With PBE+rVV10L, we obtain for ScHfZr3AlN2 (P3m1) (remark: doubtful: it includes the strain energy of another functional's geometry) an energy of mixing from ScHf4AlN2 and ScZr4AlN2 in the P-6m2 structure of 1.759 meV/atom.